Calculations on the (11-20) surface of FePt2Ni2 (No. 160) (t_film = 6.6 Å) with optB88-vdW yield a magnetic moment of 1.02 μ_B/atom.
Calculations on Sr2Ag6In (No. 164) with PET-MAD-S 1.6 (machine-learned potential) yield a volume of 23.2 Å^3/atom.
With HSE06, we obtain for Ga substituting for Ge in a sheet of Ge2PtSe2Te2 (1 in 10) a computed widest band gap in the vicinity of the Fermi level of 0.930 eV and a highest spin magnetic moment among all atomic sites of 0.103 μ_B.
With r2SCAN, we obtain for the (110) surface of CrIrAl2 (No. 225) (t_film = 4.2 Å) a DOS near EF (about ±0.2 eV) of 0.521 states/eV per atom, a spin polarization P close to the Fermi level of -9.74 % and a highest spin magnetic moment among all atomic sites of 3.862 μ_B.
Calculations on a Cd_In center in Mg6In2Ga (No. 189) (sublattice concentration 1/6) with WC (remark: doubtful) yield a DOS near EF (about ±0.4 eV) of 0.312 states/eV per atom.
Calculations on a neutral S vacancy (site 2 of 5) in CdZn4S5 (Cm) (30-atom cell, from the pure elements) with HSE06 (remark: doubtful: it includes the strain energy of another functional's geometry) yield an energy of formation of 3.42 eV.
With r2SCAN, we obtain for the (001) surface of AgCuAu2Sn2 (No. 71) (t_film = 13.5 Å) a mean nearest-neighbour distance of 2.787 Å, a distance between the top and bottom atomic planes of the slab of 11.35 Å and a shortest interatomic distance d_min of 2.720 Å.
Calculations on a Pd_Ru center in Ru2B3 (No. 194) (25% Pd substitution) with r2SCAN yield a DOS near EF (about ±0.4 eV) of 0.280 states/eV per atom.
With r²SCAN+rVV10, we obtain for SrNiGe3 (No. 107) a DOS near EF (about ±0.2 eV) of 0.319 states/eV per atom.
Calculations on Sc6N5 (No. 12) with OFR2 yield an E_f of -2.01 eV atom⁻¹.
Calculations on a Cd_Zr center in monoclinic zirconium dioxide (sublattice concentration 1/8) with LDA yield a net spin magnetic moment per cell of 2 μ_B and a highest spin magnetic moment among all atomic sites of 0.462 μ_B.
Calculations on Ca4BiTe2Br (Cccm) with BLYP+D3(BJ) yield a direction-averaged hole mass mh (harmonic mean) of 0.291 m₀.